ωB97M-V//ωB97X-D3(BJ) predicts that the fragmentation of an isolated TiF₄(PH₃) molecule into TiF₄⁻ and PH₃ upon electron attachment (remark: not checked against measurements) has a thermochemical onset at 0 K of -1.59 eV.

r2SCAN+rVV10 gives the etch step *NH + HF(g) → F (on 1 Ga) + *NH-H (HF splitting its H-F bond; once the site has reacted with 1 HF) on uncovered GaN (10-10) crystal face (0.99 nm² surface cell) (remark: charges from the smooth valence density) a Bader charge on the reacting Ga in the TS of 1.66 e, a Bader charge on the reacting N in the TS of -1.59 e, a Bader charge on the reacting F in the TS of -0.75 e and a Bader charge on the reacting H in the TS of 0.64 e.

r2SCAN-D4//ωB97X-D3(BJ) predicts that gaseous TaOCl (name: chlorooxotantalum) (remark: not checked against measurements) has a vertical detachment energy (VDE) of the anion of 1.84 eV.

transition-state theory on r2SCAN-D4//PBE0-D3(BJ) with Lindemann falloff gives the gas-phase reaction CH3CH(CH3)CHC(CH3)CH3 → Hdmpd + H2 (Hdmpd: 2,4-dimethyl-1,3-pentadiene) (remark: the same calculation in ωB97M-V missed its lab check on main-group rates) a common logarithm of the gas-phase rate coefficient in s⁻¹ at 300 °C, N₂ pressure 100 Pa of -9.0.

r2SCAN + spin-orbit coupling gives Nb₄BaO₆ (P4/mmm, #123) (r2SCAN lattice parameters and atomic positions) a product of bulk resistivity and electron mean free path for current along a, with constant mean free path of 23.5 ×10⁻¹⁶ Ω m², a ρλ along the c axis at constant λ of 26.9 ×10⁻¹⁶ Ω m² and a constant-mean-free-path ρλ (harmonic mean over the three principal axes) of 24.6 ×10⁻¹⁶ Ω m².

r2SCAN gives tin-doped 4H-SiC (P6_3mc) containing 1.3×10²¹ cm⁻³ of substitutional Sn_C (2.78% of that sublattice) (neutral dopant in a periodic supercell, hexagonal site with 4 Si neighbors, undoped r2SCAN lattice parameters, 3m site symmetry, without SOC) (remark: not checked against measurements; another form is close in energy, and other methods may prefer it; the valence band edge is ill-defined) a theoretical mean energy of the lowest impurity band in the gap (above the valence band edge) of 0.34 eV, a theoretical bottom of the lowest impurity band in the gap (above the valence band edge) of 0.09 eV, a theoretical top of the lowest impurity band in the gap (above the valence band edge) of 0.45 eV, a filling of the lowest impurity band in the gap of 100 %, a share on Sn of the lowest impurity band in the gap of 34 % and a share on Sn's neighbors of the lowest impurity band in the gap of 22 %.

ωB97X-D3(BJ) gives gaseous Co(CO)(NO)(CNMe) (name: carbonyl(methyl isocyanide)(nitrosyl)cobalt) a shortest centre–ligand Co–C bond distance of 1.818 Å, a maximum centre-to-ligand Co–C distance of 1.914 Å, a distance from central Co to ligand N of 1.713 Å, a C-Co-C bond angle of 109 deg, a smallest angle subtended at cobalt by its carbon and nitrogen neighbours of 121 deg and a largest C–Co–N bond angle of 123 deg.

PBEsol ΔSCF on r2SCAN+rVV10 geometries gives a C atom (bonded to H, O and 2 C; one of 4 alike) of intact adsorbed Hf(OiPr)4 on β-Si₃N₄(0001) surface with 6.0 NH₂ and 6.0 NH groups per nm² (surface coverage 0.67 nm⁻²) (remark: its lab check passed, but had no case like this) a BE(C 1s) relative to E_vac of the surface prior to adsorption (single-line experimental calibration) of 290.50 eV.

PBE0-D3(BJ) on r2SCAN+rVV10 geometries gives the reaction Si-CH3 + HF → Si-F + CH4 of one molecule with one Si-CH3 bond in hydrogenated amorphous silicon carbonitride (SiCN:H) with 39% H (modelled as Si36N22C28H54) (at one 1.86 Å bond picked as typical, with the attacked Si bonded to 3 N and 1 C, and the leaving C to 3 H and 1 Si at angles of 109°, 112° and 113° to the bond) (remark: not checked against measurements; the glass is a bond-switching model) an energy of the pre-reaction complex relative to the gas-phase molecule and the bare glass of -0.44 eV.

r2SCAN+rVV10 predicts that a vacuum-separated HfO₂ (111) slab containing 4 cation planes and constructed from the non-centrosymmetric orthorhombic structure (space group Pca2_1) (polar axis along c, 4 H₂O adsorbed on each surface and 1 H⁺ transferred from the positive to the negative surface per 45 Å² cell) (remark: not checked against measurements) has an interlayer spacing between cation layers 1 and 2 (numbered from the positively polarized surface) of 2.944 Å, an interlayer spacing between cation layers 2 and 3 (numbered from the positively polarized surface) of 2.939 Å and an interlayer spacing between cation layers 3 and 4 (numbered from the positively polarized surface) of 2.931 Å.

r2SCAN+rVV10 gives Mg-Zr co-doped wurtzite GaN with 8.33% Mg and 8.33% Zr on the cation sites ((0001)-oriented film at -2% biaxial strain, single Ga₄₀Mg₄Zr₄N₄₈ special quasirandom structure) a mean Bader net atomic charge on gallium of 1.66 e, a mean Bader net atomic charge on magnesium of 1.69 e, a mean Bader net atomic charge on zirconium of 2.28 e and a mean Bader net atomic charge on nitrogen of -1.72 e.

CCSD(T)//ωB97X-D3(BJ) gives the gas-phase dissociation OtBu → tBu + O (parent molecule: tert-butoxyl radical) (remark: not checked against measurements) a BDE(0 K) of 3.90 eV.